Calculated properties

DFT (PBEsol) run on Nb4InC2O in P-6m2, neutral Nb vacancy (6-fold site), 32-atom cell, from the pure elements finished: defect formation energy = 1.07 eV